Simulation summary

The reaction O-H* + O-SnMe(NMe2)2* → (O)2SnMe(NMe2)* + HNMe2 (later ligand exchange; following O-H* + SnMe(NMe2)3 → O-SnMe(NMe2)2* + HNMe2; the grafted Sn is bonded to one O of the surface) on OH-covered a-SiO2 with 4.1 OH sites per nm² (1.45 nm² cell) was studied in r2SCAN+rVV10 (remark: one patch of a glass that a learned potential made), where its ZPE correction to the activation barrier equals -0.07 eV and its ZPE change from reactants to separated products equals 0.00 eV.